Formula; Symmetry; Functional; Remark; Result
monoclinic Ca4PAsBr2; P2/m, monoclinic; DFT-LDA; -; directionally averaged hole effective mass (harmonic mean) 0.607 mₑ
monoclinic lanthanum hafnate (La2Hf2O7); C2/m, monoclinic; OFR2; doubtful; directionally averaged hole effective mass (harmonic mean) 1.814 mₑ
hexagonal KSrSb; P63/mmc, hexagonal; mBEEF; -; directionally averaged hole effective mass (harmonic mean) 0.216 mₑ
KAgPbF6; P312; optB88-vdW; doubtful; directionally averaged hole effective mass (harmonic mean) 7.001 mₑ
orthorhombic InAl2P2As; Imm2, orthorhombic; MN15-L; doubtful; directionally averaged hole effective mass (harmonic mean) 0.518 mₑ
triclinic Fr2Ag3Au3S4; P-1, triclinic; DFT (PBEsol); -; "directionally averaged hole effective mass (harmonic mean) 0.478 mₑ; VRH shear modulus G 6.62 GPa; aggregate Young's modulus Y (VRH) 16.79 GPa; maximum zone-centre vibrational frequency of the computational cell 354.4 cm-1; ν_H 0.269; polycrystalline P-wave velocity 1.752 km/s"
monoclinic Na2Cd2SSe2; C2/m, monoclinic; DFT (PBEsol); -; "directionally averaged hole effective mass (harmonic mean) 0.461 mₑ; VRH shear modulus G 11.62 GPa; aggregate Young's modulus Y (VRH) 30.28 GPa; ν_H 0.303; polycrystalline P-wave velocity 3.140 km/s"
rhombohedral Lu2ScF9; R-3, rhombohedral; DFT (PBEsol); -; "directionally averaged hole effective mass (harmonic mean) 2.439 mₑ; VRH shear modulus G 44.65 GPa; aggregate Young's modulus Y (VRH) 115.9 GPa; maximum zone-centre vibrational frequency of the computational cell 558.3 cm-1; enthalpy of mixing ΔH_mix from the P-3m1 end members LuF3 and ScF3 3.833 meV per atom; ν_H 0.298"
trigonal MgZn5S3Se3; P3m1, trigonal; HLE17; -; directionally averaged hole effective mass (harmonic mean) 0.540 mₑ
NaBi2TaO6; R3; r2SCAN meta-GGA; -; directionally averaged hole effective mass (harmonic mean) 2.940 mₑ
orthorhombic InGaAl2Sb4; Pmm2, orthorhombic; r2SCAN meta-GGA; -; directionally averaged hole effective mass (harmonic mean) 0.138 mₑ
Cu2GaBTe4; I-4; r2SCAN meta-GGA; -; "directionally averaged hole effective mass (harmonic mean) 0.266 mₑ; maximum zone-centre vibrational frequency of the computational cell 481.1 cm-1"